Simulation summary

## KCu3Te2 [C2/m]
r2SCAN+rVV10 results
density: 5.90 g/cm³
energy above competing phases: 25 meV/atom
cohesive energy: 3.44 eV/atom